Simulation summary

Formula & Case & Method & Remark & ∫(ρ↑ − ρ↓) dV over the atom's Voronoi cell [electrons] \\
\hline
diamond cubic Si & interstitial Si, charge -1, spin 1/2, about C2v symmetry, nucleus: Si with 4 Si at 2.35 to 2.36 Å, 6.72 Å from the atom with the most spin, mean of 4 alike & PBEsol on HSE06 geometries & probably depends on the cell's size; sensitive to the k-mesh & 0.006 \\